{"compound": "N2H4(ads) → NH2NH(ads) + H(ads) on Me-amd-precovered (3.1 nm⁻²) Ru(0001)", "system": "1.59 nm² cell, Me-amd: N,N'-dimethylacetamidinate", "method": "r²SCAN+rVV10//rev-vdW-DF2", "remark": "not checked against measurements", "reaction energy E_rxn, non-interacting separate adsorbates [eV]": -0.91}
{"compound": "single adsorbed manganese atom on (100)-oriented copper strained 3% in biaxial tension", "method": "RPBE", "remark": "not checked against measurements", "hopping diffusion barrier E_hop along the lowest-barrier direction [eV]": 0.469, "activation energy for adatom exchange with a surface atom [eV]": 0.459}
{"compound": "bare Al(111) slab", "system": "Cl atom (bonded to Al of the surface; one of 2 alike) of the adsorbed product of the step SiH2Cl* → SiH2* + Cl* (earlier: SiH2Cl2 dissociates at its bond to Cl), adsorbate coverage of 0.91 per nm²", "method": "r²SCAN on r²SCAN+rVV10 geometries", "remark": "the product may have lower forms", "initial-state Bader charge of Cl (no core hole) [e]": -0.82, "Q_Bader of Cl (final state, incl. core-hole charge) [e]": -0.10, "increase in the adsorbate's Bader electron population with the core hole (an overestimate of the charge transfer)": 0.42, "range of initial-state Cl 2p3/2 core-level shifts among like atoms (max − min) [eV]": 0.12}
{"compound": "low-cristobalite SiO2(101) (single-silanol coverage: 4.9 nm⁻²)", "system": "band of the twist of CH2 bonded to C and N (mixed with the wag of CH2 bonded to two C; the higher in wavenumber of 2 such; one mode per cell) at the reacting site after the step O-H* + SiMe3(NC4H8) → O-SiMe2(NC4H8)* + CH4, cell area 1.6 nm²", "method": "r²SCAN+rVV10", "remark": "such values missed their lab check in r2SCAN+rVV10; the product may have lower forms", "band position (harmonic approximation) [cm^-1]": 1325}